First-principles data

| Compound | Space group | System | Method | Remark | Result |
|---|---|---|---|---|---|
| sodium gallium hydride Na$_{2}$GaH$_{5}$ | No. 15 | - | r²SCAN+rVV10 | the crystal is unstable | ΔE for H$_{2}$ release -0.75 eV per molecule |
| SrNiH6 | R-3m | - | r2SCAN meta-GGA | - | ΔE for H$_{2}$ release -0.02 eV per molecule; relative mass loss Δm/m$_{0}$ for the first H$_{2}$ release step 1.32 % |
| potassium iron aluminum hydride KFeAlH$_{6}$ | No. 149 | - | r2SCAN meta-GGA | - | ΔE for H$_{2}$ release 0.24 eV per molecule; relative mass loss Δm/m$_{0}$ for the first H$_{2}$ release step 2.76 % |
| KGeH$_{2}$ | No. 1 | - | r2SCAN meta-GGA | the crystal is unstable | ΔE for H$_{2}$ release 0.10 eV per molecule |
| Ba2MgH6 | P-3m1 | - | r2SCAN meta-GGA | - | ΔE for H$_{2}$ release 1.31 eV per molecule; relative mass loss Δm/m$_{0}$ for the first H$_{2}$ release step 0.72 % |
| sodium magnesium rhodium hydride NaMgRhH$_{6}$ | No. 216 | - | r2SCAN meta-GGA | - | ΔE for H$_{2}$ release 0.53 eV per molecule; relative mass loss Δm/m$_{0}$ for the first H$_{2}$ release step 1.29 % |
| potassium platinum hydride K$_{3}$PtH$_{5}$ | No. 127 | - | r2SCAN meta-GGA | the crystal is unstable | ΔE for H$_{2}$ release 1.09 eV per molecule |
| lithium iron aluminum hydride LiFeAlH$_{6}$ | No. 173 | species: H2, start: crystal | DFT (PBEsol) | - | ΔE for H$_{2}$ release 0.31 eV per molecule; relative mass loss Δm/m$_{0}$ for the first H$_{2}$ release step 4.73 % |
| potassium aluminum hydride KAlH$_{4}$ | No. 62 | - | r2SCAN meta-GGA | - | ΔE for H$_{2}$ release 0.50 eV per molecule; relative mass loss Δm/m$_{0}$ for the first H$_{2}$ release step 2.16 % |
| strontium calcium hydride SrCaH$_{4}$ | No. 11 | - | r2SCAN meta-GGA | the crystal is unstable | ΔE for H$_{2}$ release 1.94 eV per molecule |
| lithium magnesium aluminum hydride LiMgAlH$_{6}$ | No. 146 | - | r2SCAN meta-GGA | the crystal is unstable | ΔE for H$_{2}$ release 0.07 eV per molecule |
| barium palladium hydride BaPdH$_{3}$ | No. 194 | - | r2SCAN meta-GGA | the crystal is unstable | ΔE for H$_{2}$ release 0.06 eV per molecule |
| magnesium zirconium hydride MgZr$_{2}$H$_{6}$ | No. 164 | - | r2SCAN meta-GGA | the crystal is unstable | ΔE for H$_{2}$ release 0.75 eV per molecule |
| potassium iridium hydride K$_{3}$Ir$_{2}$H$_{9}$ | No. 194 | - | r2SCAN meta-GGA | - | ΔE for H$_{2}$ release 0.65 eV per molecule; relative mass loss Δm/m$_{0}$ for the first H$_{2}$ release step 0.59 % |
| cryolite-type Na$_{3}$AlH$_{6}$ | - | - | r2SCAN meta-GGA | - | ΔE for H$_{2}$ release 0.61 eV per molecule; relative mass loss Δm/m$_{0}$ for the first H$_{2}$ release step 2.96 % |
| potassium magnesium hydride K$_{4}$Mg$_{3}$H$_{10}$ | No. 139 | - | r²SCAN+rVV10 | - | ΔE for H$_{2}$ release 1.22 eV per molecule |
| strontium magnesium hydride Sr$_{2}$MgH$_{6}$ | No. 164 | - | r2SCAN meta-GGA | the crystal is unstable | ΔE for H$_{2}$ release 0.90 eV per molecule |
| rubidium aluminum hydride Rb$_{2}$AlH$_{5}$ | No. 62 | - | r2SCAN meta-GGA | the crystal is unstable | ΔE for H$_{2}$ release 0.94 eV per molecule |